DFT results

MACE-MPA-0 (machine-learned potential) run on NaCd2AlSe3S (Cm) finished: ΔHf = -0.86 eV/atom